Mn3PdN antiperovskite
functional: SevenNet-0 (machine-learned potential)
remark: not the ground state
incompressibility: 87 GPa

B2AsSb [R3m]
functional: r2SCAN
theoretical band-gap energy: 0.83 eV

Cd2Hg2SeTe3 [R3m], biaxial ε_∥ = +0.75%, (0001) plane
functional: r2SCAN
strain perpendicular to the (0001) plane: -0.620 %

BaSr2Nb3O9 [P4/mmm], biaxial ε_∥ = +2.4%, (110) plane
functional: r2SCAN
density of states within about 0.4 eV of the Fermi energy: 0.253 states/eV per atom
direction-averaged in-plane stress σ_ip (positive for tension): 7.106 GPa

Fe3Co2Pt [P4/mmm], biaxially strained by -2.25% in the (001) plane, cell otherwise fixed
functional: MACE-MPA-0 (machine-learned potential)
energy difference ΔE with respect to the unstrained lattice: 15.31 meV per atom
direction-averaged in-plane stress σ_ip (positive for tension): -8.975 GPa

SnOS [P213]
functional: PET-OMAD-S (machine-learned potential)
V/N: 15.6 Å3/atom

PbGa2O4 [Cc], -1.5% biaxial strain in the (001) plane
functional: PET-OMat-S (machine-learned potential)
energy difference ΔE with respect to the unstrained lattice: 2.885 meV per atom
direction-averaged in-plane stress σ_ip (positive for tension): -1.976 GPa

B2 NiZn, constrained to the NiMn lattice
functional: LDA
density of states within about 0.2 eV of the Fermi energy: 0.564 states/eV per atom
average electron speed at the Fermi level: 4.729 10⁵ m/s
maximum local spin moment: 0.000 μB

Co3Pd [P-6m2]
functional: PET-OMat-S (machine-learned potential)
C44: 69.56 GPa
VRH Poisson's ratio: 0.301
isotropic aggregate V_P: 5.455 km s⁻¹
polycrystalline transverse sound velocity: 2.910 km s⁻¹
θ_D from the mean sound velocity: 421.1 K

Ti3C2Si [P63/mmc]
functional: PBE
density of states within about 0.4 eV of the Fermi energy: 0.312 states/eV per atom

ScGaN2 [P3m1], +1.5% biaxial strain in the (11-20) plane
functional: MACE-MPA-0 (machine-learned potential)
energy difference ΔE with respect to the unstrained lattice: 3.434 meV per atom
direction-averaged in-plane stress σ_ip (positive for tension): 2.831 GPa

SnGe5N8 [I-4]
functional: PBEsol
conduction-band effective mass: 0.18 m_e